First-principles data

## GaAlB2N4 (space group P3m1), -3% biaxial strain in the (0001) plane
PET-MAD-S 1.6 (machine-learned potential) results
volume per atom: 7.9 Å3/atom

## ordered Mg0.6Zn0.4O (space group #166)
MACE-MPA-0+D3(BJ) (machine-learned potential) results
remark: without LO-TO splitting
ω_max(Γ): 583 cm^-1